Computed values

a-InGaZnO₄ (cooling rate 3 K/ps), O atom (bonded to 2 In and 1 Ga; 3.39 Å from the defect) at interstitial H (charge -1; as H on metal; nearest metals Zn at 1.7 Å, Ga at 1.8 Å, Ga at 3.0 Å, Zn at 3.3 Å and Ga at 3.3 Å) by DFT (r2SCAN) (remark: not checked against measurements; a learned potential made the glass; usually not the lowest form at this charge; includes a lasting rearrangement of the glass; without the cell's charged background, about 0.2 eV higher per unit of positive charge; with the core hole its sign may differ) -> initial-state O 1s binding energy relative to the average for oxygen in the defect-free film -1.05 eV, O 1s binding energy shift in the initial-state approximation, relative to the same atom without the defect -0.41 eV